DFT results

- KLiBa2Th4CO3F12 (Cmmm), (001) surface: r²SCAN+rVV10 ionisation potential from a semi-local functional 1.34 eV, electron affinity (semilocal DFT) -1.90 eV
- (101)-oriented PtLiRb2F5 surface (P4/mmm, no. 123): r²SCAN+rVV10 (remark: about 1.6 eV more on a face of like energy) ionisation potential from a semi-local functional 4.87 eV, electron affinity (semilocal DFT) 1.86 eV
- Zn9O8(OH)F (Pm), (100) surface: r²SCAN+D3 ionisation potential from a semi-local functional 8.04 eV, electron affinity (semilocal DFT) 6.66 eV
- (001)-oriented Al2CsSbTe2 surface (P42/mmc, no. 131), atoms: as cut: r²SCAN+rVV10 ionisation potential from a semi-local functional 0.98 eV, electron affinity (semilocal DFT) -0.35 eV
- ZnHfN2 (P3m1), (11-20) surface, atoms: as cut, against: water: r²SCAN+rVV10 ionisation potential from a semi-local functional 4.75 eV, electron affinity (semilocal DFT) 2.13 eV
- UV2O7(SeO3) (P-1), (10-1) surface: r²SCAN+rVV10 ionisation potential from a semi-local functional 8.20 eV, electron affinity (semilocal DFT) 6.05 eV
- (0001)-oriented Re2SnNi2TeO14 surface (P3, no. 143): r²SCAN+U+rVV10 ionisation potential from a semi-local functional 9.25 eV, electron affinity (semilocal DFT) 5.90 eV
- (100)-oriented SrK2O2 surface (Pbcn, no. 60): r²SCAN+rVV10 ionisation potential from a semi-local functional 2.95 eV, electron affinity (semilocal DFT) 0.68 eV
- (0001)-oriented Ba3Na2O4 surface (P-3m1, no. 164): r²SCAN+rVV10 (remark: the crystal distorts in a learned potential) ionisation potential from a semi-local functional 2.45 eV, electron affinity (semilocal DFT) -0.73 eV
- WO3 (Pnma), (010) surface: r²SCAN+rVV10 ionisation potential from a semi-local functional 9.01 eV, electron affinity (semilocal DFT) 7.32 eV; vs experiment: WO3 (P21/c): electron affinity = 6.4 eV
- (102)-oriented Ga15PdO17F15 surface (P2, no. 3): r²SCAN+rVV10 (remark: from the mean of two faces 0.7 eV apart) ionisation potential from a semi-local functional 7.54 eV, electron affinity (semilocal DFT) 6.58 eV
- (001)-oriented LiRbO surface (Pnma, no. 62): r²SCAN ionisation potential from a semi-local functional 2.04 eV, electron affinity (semilocal DFT) -0.97 eV
- (-121)-oriented Hg3B2F12 surface (P-1, no. 2): r²SCAN+rVV10 ionisation potential from a semi-local functional 8.58 eV, electron affinity (semilocal DFT) 6.20 eV
- ScClF2 (C2/m), (100) surface: r²SCAN+rVV10 ionisation potential from a semi-local functional 8.57 eV, electron affinity (semilocal DFT) 4.07 eV
- (001)-oriented ordered RbLiSe0.5S0.5 surface (P4mm, no. 99): r²SCAN+rVV10 ionisation potential from a semi-local functional 2.56 eV, electron affinity (semilocal DFT) -0.60 eV
- (010)-oriented AlGe2AsO8 surface (Cmmm, no. 65): r²SCAN (remark: about 0.5 eV more on a face of like energy) ionisation potential from a semi-local functional 8.23 eV, electron affinity (semilocal DFT) 5.86 eV
- (11-20)-oriented WMg3O6 surface (R3, no. 146), against: GaN: r²SCAN (remark: a learned potential puts a cut that couldn't be used 0.52 J/m² lower) ionisation potential from a semi-local functional 7.82 eV, electron affinity (semilocal DFT) 3.98 eV
- (010)-oriented LaBa3LiTeO8 surface (Cmcm, no. 63): r²SCAN+rVV10 (remark: the crystal distorts in a learned potential) ionisation potential from a semi-local functional 4.31 eV, electron affinity (semilocal DFT) 1.00 eV
- (10-11)-oriented NbO2F surface (P3121, no. 152): r²SCAN+rVV10 ionisation potential from a semi-local functional 9.08 eV, electron affinity (semilocal DFT) 6.04 eV
- (001)-oriented GaNH2F2 surface (Pnma, no. 62), against: InP: r²SCAN+rVV10 ionisation potential from a semi-local functional 8.55 eV, electron affinity (semilocal DFT) 3.25 eV
- (001)-oriented Cd2GeS4 surface (I-4, no. 82): r²SCAN+rVV10 (remark: about 0.8 eV more on a face of like energy) ionisation potential from a semi-local functional 6.05 eV, electron affinity (semilocal DFT) 3.78 eV
- (112)-oriented BiYO4 surface (I41/a, no. 88): r²SCAN+rVV10 (remark: about 0.3 eV less on a face of like energy) ionisation potential from a semi-local functional 6.80 eV, electron affinity (semilocal DFT) 5.13 eV
- (001)-oriented Ra2PO2N2H surface (Pnma, no. 62): r²SCAN+rVV10 ionisation potential from a semi-local functional 2.78 eV, electron affinity (semilocal DFT) -0.82 eV
- (010)-oriented MgYCsTe3 surface (Cmcm, no. 63): r²SCAN+rVV10 ionisation potential from a semi-local functional 3.06 eV, electron affinity (semilocal DFT) 1.04 eV